Computed values

crystal  space group  case  method  remark  result
formation of 2 carbon adatoms from surface-bound C2 on the ruthenium (10-11) face  -  -  harmonic transition-state theory on optB88-vdW//rev-vdW-DF2  the same calculation in rev-vdW-DF2 missed its lab check on barriers  log10 of the forward rate constant in s⁻¹ (200 °C) 6.3; log10 of the forward rate constant in s⁻¹ (300 °C) 7.5; log10 of the forward rate constant in s⁻¹ (400 °C) 8.3; log10 of the backward rate constant in s⁻¹ (300 °C, per site at unit coverages) -5.4
oxygen vacancy near the a-HfO2/a-InGaZnO4 interface  -  6.7 Å into the amorphous InGaZnO4 from interface 2, total charge 0, reaction: the O vacancy + H2 → 2 H on its cations  r2SCAN + harmonic transition-state theory  one path at one site in one model; may include a change elsewhere in the stack; the products have a lower arrangement; only H's modes are counted; no tunnelling; not checked against measurements  kinetic isotope effect on the reverse rate, hydrogen over deuterium (at 125 °C) 2.4; kinetic isotope effect on the reverse rate, hydrogen over deuterium (at 400 °C) 1.8
Cu native-oxide surrogate, Cu2O(100) with 5.6 bridging OH per square nanometer  -  reaction C4H12NOSi* + H* → C4H13NOSi at a full inhibitor layer of bis(dimethylamino)dimethylsilane (bound by SiMe2(NMe2)2 + H* → SiC4H12N* + C2H7N; 1.4 per nm²), cell footprint 1.43 nm²  optB88-vdW//r2SCAN+rVV10  r2SCAN+rVV10 missed its lab check on layers' densities and losses; its electronic state is in doubt  reaction energy (to the separated products) 3.52 eV; desorption energy of the gaseous product 1.60 eV
aqueous cleavage of the Si-H bond of Si(SiH3)(NH2)(OH)-H (a cluster model of silicon with nitrogen) by F⁻  -  1 M etchant, 3 more waters treated explicitly, associative channel  DLPNO-CCSD(T)/CBS//B3LYP-D4 plus ωB97M-V/SMD solvation  this method missed its lab check  Gibbs energy barrier at 25 °C (largest rise from the reactants or any minimum reached first) 79.8 kJ/mol; log10 of the Eyring rate per bond in s⁻¹ (25 °C, 1 mol/L of etchant) -1.2
Σ77 (645)[11-2] symmetric tilt grain boundary in diamond-cubic Si  -  -  DFT-r2SCAN  may depend on the cell's size  shortest Si-Si distance 2.26 Å
α-cristobalite SiO2(101) with 4.9 single silanols per nm²  -  C atom (in C9H24N3Zr; bonded to 3 H and N; 3.9 Å above the adsorbate-free surface's top heavy atom; one of 2 alike) of the adsorbed product of the step O-H* + Zr(NEtMe)4 → O-Zr(NEtMe)3* + HNEtMe, coverage 0.61 per nm²  r2SCAN ΔSCF on r2SCAN+rVV10 geometries  its lab check passed, but had no case like this; the product may have lower forms  core-level C 1s binding energy (from the vacuum level of the adsorbate-free surface, calibrated to one measured line) 290.66 eV
one Ru atom on free-standing graphene with a four-atom hole (one C and its three neighbours) whose 6 rim atoms each carry one H  -  -  RPBE on r2SCAN+rVV10 geometries  the same calculation in r2SCAN+rVV10 missed its lab check; a lower state that displaces an atom of the sheet isn't counted  binding energy (at its deepest site, against the free atom, positive if bound) 2.59 eV; energy relative to an adatom on the pristine sheet (at its deepest site) -1.67 eV
amorphous HfO2 surface with an OH density of 6.7 nm⁻²  -  tetrakis(dimethylamido)zirconium adsorbed, cell footprint 1.19 nm²  transition-state theory on rev-vdW-DF2//r2SCAN+rVV10  not checked against measurements; one patch of a glass that a learned potential made  Arrhenius activation energy of molecular desorption (250 °C) 0.76 eV; log10 of the rate constant of molecular desorption in s⁻¹ (150 °C) 10.7; log10 of the rate constant of molecular desorption in s⁻¹ (250 °C) 12.5
reaction of [Pb(H2O)6]²⁺ with C2O4²⁻ in water to give [Pb(C2O4)(H2O)2] and 4 H2O  -  ligand, in any protonation state: oxalate  r2SCAN-D4/SMD//B3LYP-D4 with no outer waters  the same calculation in ωB97M-V/SMD missed its lab check; the method's mean absolute error on like measurements is 8.8 log units  log10 of the binding constant at 25 °C 15.4
the reaction NH3* → NH2* + H* on Mo(110) precovered with 8.0 O per nm²  -  1.12 nm² cell  harmonic transition-state theory on rev-vdW-DF2  this method missed its lab check on clean surfaces' barriers  log10 of the forward rate constant in s⁻¹ (200 °C) 3.8; log10 of the forward rate constant in s⁻¹ (300 °C) 5.3; log10 of the forward rate constant in s⁻¹ (400 °C) 6.4; log10 of the backward rate constant in s⁻¹ (300 °C, per site at unit coverages) 2.0
amorphous InGaZnO4 of low density (4.75 g/cm³)  -  Ga atom (bonded to 4 O; 2.21 Å from the defect) at interstitial H (charge +1; as a hydroxyl; nearest metals Ga at 2.2 Å, Zn at 2.3 Å, Zn at 2.4 Å, In at 3.1 Å and Ga at 3.1 Å)  DFT-r2SCAN  not checked against measurements; a learned potential made the glass; includes a lasting rearrangement of the glass; without the cell's charged background, about 0.2 eV higher per unit of positive charge; with the core hole its sign may differ  initial-state Ga 1s binding-energy shift (relative to its element's mean in the defect-free film) 0.47 eV; initial-state Ga 1s binding-energy shift (relative to the same atom without the defect) 0.35 eV
the gas-phase reaction Hf(CH3O)(MeCp)2(CH3) → Hf(cyclo[C(CH2)CHCHCHCH])(MeCp)(CH3) + CH3OH  -  -  rev-vdW-DF2//PBE0-D3(BJ)  the same calculation in ωB97M-V missed its lab check on main-group barriers; the saddle lies below the separated products  activation enthalpy at 298 K (one step) 180.0 kJ/mol
wurtzite AlN  P63mc  C on N's site, net spin 0 μB at charge +3 and 1 μB at charge +2  DD-r2SCAN  one charge is never the lowest (negative U); a lower electronic state was found; the spin is unsure; such values missed their lab check  emission width at 0 K (electron capture at charge +3) 0.65 eV
PdO⁺ + Cl + 2e⁻ channel in electron ionization of gaseous PdOCl  -  -  r2SCAN-D4//ωB97X-D3(BJ)  not checked against measurements  thermochemical threshold energy at 0 K 12.26 eV
a free-standing (001) film of 6 cation layers cut from polar orthorhombic (Pca21) Hf0.5Zr0.5O2  -  polar axis c, Hf and Zr in alternate planes, at +3% biaxial strain, with 1 × (OH⁻ added on the positive face and H⁺ added on the negative face) per 28 Å² cell  r2SCAN+rVV10  not checked against measurements  mean cation Bader charge in cation layer 1 (counted from the polarization's positive face) 2.63 e; mean cation Bader charge in cation layer 2 (counted from the polarization's positive face) 2.67 e; mean cation Bader charge in cation layer 3 (counted from the polarization's positive face) 2.68 e; mean cation Bader charge in cation layer 4 (counted from the polarization's positive face) 2.68 e; mean cation Bader charge in cation layer 5 (counted from the polarization's positive face) 2.66 e; mean cation Bader charge in cation layer 6 (counted from the polarization's positive face) 2.62 e
Mg2Rh5GeB2  P4/mbm  r2SCAN-relaxed structure  DFT-PBEsol  -  ballistic conductance per area (across the (001) plane) 0.300 ×10¹⁵ S/m²; ballistic conductance per area (across the (100) plane) 0.224 ×10¹⁵ S/m²; ballistic conductance per area (across the (110) plane) 0.223 ×10¹⁵ S/m²; ballistic conductance per area (across the (101) plane) 0.294 ×10¹⁵ S/m²; ballistic conductance per area (across the (111) plane) 0.289 ×10¹⁵ S/m²
bare alpha-Al2O3 (0001)  -  surface Al atom (bonded to 3 O, and to N of the adsorbate; 0.4 Å above the adsorbate-free surface's top heavy atom; one of 2 alike) beside the adsorbed product of the step Hf(NEtMe)4 → Hf(NEtMe)3* + NEtMe*, adsorbate coverage of 0.73 per nm²  HSE06 ΔSCF on r2SCAN+rVV10 geometries  its lab check passed, but had no case like this; the product may have lower forms  core-level Al 2p3/2 binding-energy shift (relative to the substrate's own line) -0.51 eV
zinc-blende CdS  F-43m  interstitial Co  r2SCAN with HSE06 band edges  a lower state may be missing; less sure for a partly filled d or f shell  transition level above valence band (+2/+1) 1.26 eV; transition level below conduction band (+2/+1) 0.85 eV
Hf0.5Zr0.5O2 (polar orthorhombic Pca2₁) doped with Ca on 3.12% of the cation sublattice and charge-balanced by vacancies on 1.56% of O sites  -  Zr16Hf15CaO63 SQS (one configuration), (111) film strained biaxially by +2%, collective polarization reversal with role reversal of polar and spacer layers  r2SCAN+rVV10  another path to the same state is lower  volume per cation site (at the transition state) 35.86 Å³; calculated band gap (at the transition state) 4.19 eV
hydroxylated ZrO2(-111) in the monoclinic phase, with 4.5 bridging OH/nm²  -  reaction O-H* + Zr(NMe2)4 → O-Zr(NMe2)3* + HNMe2 (Zr(NMe2)4 = tetrakis(dimethylamido)zirconium) at a full inhibitor layer of (dimethylamino)trimethylsilane (bound by SiMe3(NMe2) + H* → SiC3H9* + C2H7N; 3.0 per nm²), A = 1.33 nm², P = 10 Pa  transition-state theory on optB88-vdW//r2SCAN+rVV10  not checked against measurements; a higher saddle may lie on the way; no saddle was found; the products lie above the transition state; with estimated vibrations  log10 of the net rate per site in s⁻¹, ignoring competing reactions (150 °C) -41.2; log10 of the net rate per site in s⁻¹, ignoring competing reactions (250 °C) -34.7; log10 of the net rate per site in s⁻¹, ignoring competing reactions (350 °C) -30.3
bare Pt(111) slab  -  C atom (in C8H10O2Ru; bonded to 2 H, C and Ru; one of 2 alike) of the adsorbed product of the step Ru(dmbd)(CO)3 → Ru(dmbd)(CO)2* + CO* (dmbd = 2,3-dimethylbutadiene), adsorbate coverage of 0.94 per nm²  RPBE ΔSCF on r2SCAN+rVV10 geometries  its lab check passed, but had no case like this; the program warned about the relaxation's electronic state; the product may have lower forms  core-level C 1s binding energy (from the Fermi level, calibrated to one measured line) 283.36 eV
the aqueous equilibrium [B(OH)3] + C2H5NO2 ⇌ [B(C2H4NO2)(OH)2] + H2O  -  ligand, in any protonation state: glycinate  r2SCAN-D4/SMD//B3LYP-D4 with no outer waters  not checked against measurements, and ωB97M-V/SMD's mean absolute error on binding constants is 8.1 log units  log10 of the equilibrium constant at 25 °C -2.4
gaseous Al(NEtMe)2  -  name: bis(ethylmethylamido)aluminium  ωB97M-V//ωB97X-D3(BJ)  -  change in the cation's energy on relaxing from the neutral's geometry -1.50 eV; change in the anion's energy on relaxing from the neutral's geometry -0.40 eV
the reaction Ti(N(CH3)2)3(Cp)* → Ti(N(CH3)2)3* + (Cp)* on Al-terminated γ-TiAl(110)  -  -  RPBE//rev-vdW-DF2  no saddle, and the path may rise further  energy of the proposed path's top relative to the gas-phase reactant 1.44 eV